First-principles data

With DFT-LDA, we obtain for gold on the zinc site in Mg2HgZnS4 (I-42m) (1 out of 5) a net spin moment of the cell of 0.987 μB and a largest spin moment on one atom of 0.243 μB. Calculations on a neutral bromine-on-sulfur antisite defect in RbTaSBr4 (C2) (simulation box of 28 atoms) with r2SCAN+D3(BJ) yield a net spin moment of the cell of 1 μB and a largest spin moment on one atom of 0.447 μB. With v2-sregTM, we obtain for titanium on the scandium site (site 1 of 3) in Sc2S3 (R-3) (1 out of 12) a net spin moment of the cell of 1.003 μB and a largest spin moment on one atom of 0.651 μB. Calculations on cadmium on the aluminum site (site 2 of 2) in Al2B4N5As (R3) (1 out of 8) with PBEsol+D3(BJ) yield a net spin moment of the cell of 0.983 μB and a largest spin moment on one atom of 0.141 μB. Calculations on vanadium on the cadmium site in CdCN2 (R-3m) (doped with 25% vanadium) with rSCAN yield a net spin moment of the cell of 3 μB and a largest spin moment on one atom of 2.313 μB. Calculations on Au substituting for Hf in HfSiO4 (I41/amd) (1 in 8) with r2SCAN meta-GGA yield a net spin moment of the cell of 0.998 μB and a largest spin moment on one atom of 0.360 μB. With r2SCAN meta-GGA, we obtain for Mo substituting for V in VFe4AlSi2 (R-3m) (1 in 4) a net spin moment of the cell of 0.999 μB and a largest spin moment on one atom of 0.341 μB. Calculations on cadmium on the lutetium site (site 1 of 2) in LuBi3O6 (R-3) (1 out of 4) with r2SCAN meta-GGA yield a net spin moment of the cell of 1 μB and a largest spin moment on one atom of 0.050 μB. Calculations on a neutral titanium-on-magnesium antisite defect in MgTiCu4 (P4/mmm) (simulation box of 24 atoms) with MS1 (remark: doubtful) yield a net spin moment of the cell of 2.504 μB. With r2SCAN meta-GGA, we obtain for a neutral Al vacancy in TaPtAl (F-43m) (24-atom cell) (remark: doubtful) a net spin moment of the cell of 0.183 μB and a largest spin moment on one atom of 0.029 μB. Calculations on rubidium on the cesium site (8-fold site) in Cs3MnH5 (I4/mcm) (1 out of 12) with r2SCAN meta-GGA yield a net spin moment of the cell of 20 μB and a largest spin moment on one atom of 3.697 μB. With BLYP, we obtain for Ir substituting for Al in chalcopyrite CuAlS2 (I-42d) (1 in 8) a net spin moment of the cell of 1.998 μB and a largest spin moment on one atom of 0.928 μB. With r2SCAN meta-GGA, we obtain for a neutral iron vacancy (site 1 of 2) in ZnFePO5 (P-1) (simulation box of 32 atoms) a net spin moment of the cell of 4 μB and a largest spin moment on one atom of 3.280 μB. Calculations on zinc on the copper site in Cu2CrGaO4 (C2/m) (1 out of 8) with r2SCAN meta-GGA yield a net spin moment of the cell of 1 μB and a largest spin moment on one atom of 2.571 μB. Calculations on carbon on the nitrogen site in InGaAl2N4 (P-42c) (1 out of 16) with AM05 (remark: doubtful) yield a net spin moment of the cell of 0.332 μB and a largest spin moment on one atom of 0.082 μB. Calculations on thallium on the cadmium site in BaCdS2 (Pnma) (1 out of 8) with r2SCAN meta-GGA (remark: doubtful) yield a net spin moment of the cell of 1 μB. With r2SCAN meta-GGA, we obtain for a neutral nitrogen vacancy in alpha-Gd2NCl3 (simulation box of 24 atoms) (remark: doubtful) a net spin moment of the cell of 56.85 μB and a largest spin moment on one atom of 6.867 μB. With DFT-LDA, we obtain for hafnium on the titanium site (next to 4 Pt, 4 Ti and 4 Zn) in Ti3Pt2Zn (Pmma) (1 out of 12) (remark: doubtful) a net spin moment of the cell of 0.020 μB and a largest spin moment on one atom of 0.003 μB. Calculations on titanium on the mercury site in zinc-blende HgSe (1 out of 16) with DFT (PBEsol) (remark: doubtful: the moment doesn't fit the electron count, so bands are partly filled on this k-mesh) yield a net spin moment of the cell of 1.037 μB and a largest spin moment on one atom of 0.677 μB. With DFT (PBEsol), we obtain for a neutral fluorine vacancy (4-fold site) in RbLi2F3 (I4/mmm) (simulation box of 30 atoms) a net spin moment of the cell of 1 μB and a largest spin moment on one atom of 0.014 μB. With DFT-LDA, we obtain for the neutral oxygen interstitial in Rb4MnBr6 (R-3c) (simulation box of 44 atoms) a net spin moment of the cell of 20 μB and a largest spin moment on one atom of 4.791 μB. Calculations on Ag substituting for Al (6-fold site) in theta-Al2O3 (C2/m) (1 in 12) with DFT-LDA yield a net spin moment of the cell of 2 μB and a largest spin moment on one atom of 0.769 μB. With r2SCAN meta-GGA, we obtain for a neutral manganese vacancy in a sheet of TiMn2S6 (simulation box of 27 atoms) a net spin moment of the cell of 15 μB and a largest spin moment on one atom of 3.284 μB. With r2SCAN+rVV10, we obtain for vanadium on the tin site in a sheet of Hf2SnSe6 (1 out of 4) a net spin moment of the cell of 1 μB and a largest spin moment on one atom of 1.148 μB. Calculations on Bi substituting for Mo in wolframite-type MgMoO4 (P2/c) (1 in 4) with r2SCAN meta-GGA yield a net spin moment of the cell of 1 μB and a largest spin moment on one atom of 0.309 μB. With DFT-LDA, we obtain for iron on the zinc site in wurtzite ZnSe (P6_3mc) (doped with 25% iron) a net spin moment of the cell of 3.918 μB and a largest spin moment on one atom of 3.386 μB. With DD-r2SCANH, we obtain for ruthenium on the beryllium site in alpha-BeO (doped with 5.56% ruthenium) a net spin moment of the cell of 2 μB and a largest spin moment on one atom of 1.615 μB. With r2SCAN meta-GGA, we obtain for lithium on the aluminum site in AlN (1 out of 36) a net spin moment of the cell of 2 μB and a largest spin moment on one atom of 0.460 μB. With AK13, we obtain for ruthenium on the titanium site in pseudobrookite-type Al2TiO5 (doped with 25% ruthenium) a net spin moment of the cell of 2 μB and a largest spin moment on one atom of 1.552 μB. With DFT-LDA, we obtain for the neutral gallium self-interstitial in ScGa3Al2N6 (R3) (simulation box of 48 atoms) (remark: doubtful) a net spin moment of the cell of 0.471 μB and a largest spin moment on one atom of 0.195 μB. With r2SCAN+rVV10, we obtain for antimony on the vanadium site (next to 1 S and 5 Se) in Mo2V2S5Se3 (Pm) (1 out of 4) (remark: doubtful) a net spin moment of the cell of 1.517 μB. With DFT-LDA, we obtain for arsenic on the tellurium site (site 3 of 3) in a sheet of ordered Sb2S0.5Te2.5 (1 out of 10) (remark: doubtful) a net spin moment of the cell of 0.000 μB and a largest spin moment on one atom of 0.000 μB.